First-principles data

At the DFT-PBEsol level, V$_{5}$Se$_{4}$ in I4/m, tetragonal shows a formation energy from the elements of -0.71 eV atom⁻¹.

According to DFT-r2SCAN, La$_{4}$CaTe$_{5}$ in I4/mmm, tetragonal has a formation energy from the elements of -1.85 eV atom⁻¹.

At the DFT-HSE06 level, Nb$_{2}$La$_{2}$CaBa$_{3}$O$_{12}$ in Pm, monoclinic shows a formation energy from the elements of -3.15 eV atom⁻¹.

According to PET-OMat-S (machine-learned potential), Cu$_{7}$Au$_{3}$ in C2/m, monoclinic has a formation energy from the elements of -0.04 eV atom⁻¹.

According to r2SCAN+SOC, Pd$_{4}$Ti in I4/m, tetragonal has a formation energy from the elements of -0.49 eV atom⁻¹.

At the DFT-HSE06 level, AlCr$_{4}$ in I4/m, tetragonal (remark: doubtful: it includes the strain energy of another functional's geometry) shows a formation energy from the elements of 0.75 eV atom⁻¹.

According to DFT-PBEsol, Rh$_{4}$Co$_{3}$FeAs$_{8}$ in Cm, monoclinic has a formation energy from the elements of -0.40 eV atom⁻¹.

At the r2SCAN+SOC level, Y2Cu3Ga2 in C2/m shows a formation energy from the elements of -0.46 eV atom⁻¹.

At the DFT-PBEsol level, Pb$_{2}$CaTe$_{3}$ in Immm, orthorhombic shows a formation energy from the elements of -0.79 eV atom⁻¹.

According to MACE-MPA-0 (machine-learned potential), Ba4Ta2O9 in P63/m has a formation energy from the elements of -3.10 eV atom⁻¹.

At the BEEF-vdW level, NiSiSe in Pca21 (remark: doubtful: it includes the strain energy of another functional's geometry) shows a formation energy from the elements of -0.24 eV atom⁻¹.

According to DFT-r2SCAN, Hf$_{2}$C in R$\bar{3}$m, rhombohedral has a formation energy from the elements of -0.80 eV atom⁻¹.

At the r2SCAN+D3(BJ) level, ReSeTe in P-1 shows a formation energy from the elements of -0.29 eV atom⁻¹.

According to DFT-PBEsol, YLaNa$_{2}$Te$_{4}$ in P2/m, monoclinic has a formation energy from the elements of -1.33 eV atom⁻¹.

At the DFT-r2SCAN level, ZnRu$_{4}$Hf$_{5}$ in P4/mmm, tetragonal shows a formation energy from the elements of -0.73 eV atom⁻¹.

According to r2SCAN+rVV10, Co$_{6}$W$_{7}$ in R$\bar{3}$m, rhombohedral (remark: doubtful: it includes the strain energy of another functional's geometry) has a formation energy from the elements of 0.07 eV atom⁻¹.